Computed values

We ran r²SCAN on O substituting for F (site 2 of 6) in Ag3SbF12 [P-1] (1 in 24) and found that its calculated widest band gap in the vicinity of the Fermi level is 0.341 eV.

We ran HISS on SrLa2HfO6 [R3, rhombohedral] and found that its calculated widest band gap in the vicinity of the Fermi level is 6.438 eV and its calculated energy gap between occupied and unoccupied states is 6.438 eV.

We ran r²SCAN on a phosphorus atom occupying a sulfur lattice site (P_S) (5-fold site) in SnGe3S2Te2 [Pm, monoclinic] (1 out of 8) and found that its calculated widest band gap in the vicinity of the Fermi level is 0.286 eV and its calculated energy gap between occupied and unoccupied states is 0.000 eV.

When a lutetium atom occupying a titanium lattice site (Lu_Ti) in β-Ba2TiO4 (1 out of 4) is calculated with r²SCAN, the net spin magnetization integrated over the cell is 1 μB and the maximum spin magnetic moment on a single atom is 0.542 μB.